{"formula": "Y₆AsTe₂Se₃", "sg": "C2/m, monoclinic", "xc": "r²SCAN+rVV10", "electrons per atom (filled shells, Y 4d)": 2.2, "electrons per atom (filled shells, As 4s)": 1.5, "band centre from the Fermi level (filled shells, As 4s) [eV]": -11.59, "electrons per atom (filled shells, As 4p)": 3.9, "band centre from the Fermi level (filled shells, As 4p) [eV]": -3.48, "electrons per atom (filled shells, Te 5s)": 1.6}
{"formula": "SnIr₂Y₆", "sg": "Immm, orthorhombic", "xc": "r2SCAN", "electrons per atom (filled shells, Sn 5p)": 3.2, "band centre from the Fermi level (filled shells, Sn 5p) [eV]": -2.39}
{"formula": "Ga₈InZn₂", "sg": "Cm, monoclinic", "xc": "r2SCAN", "electrons per atom (filled shells, Ga 4s)": 1.2, "band centre from the Fermi level (filled shells, Ga 4s) [eV]": -6.19, "electrons per atom (filled shells, Ga 4p)": 2.1, "band centre from the Fermi level (filled shells, Ga 4p) [eV]": -3.93}
{"formula": "ThZnGe2", "sg": "I4/mmm", "xc": "r2SCAN", "electrons per atom (filled shells, Ge 4s)": 1.4, "band centre from the Fermi level (filled shells, Ge 4s) [eV]": -8.37, "electrons per atom (filled shells, Ge 4p)": 3.0, "band centre from the Fermi level (filled shells, Ge 4p) [eV]": -2.58}